Computed values

DFT-HSE06 run on B1 lithium hydride finished: calculated band gap = 4.0 eV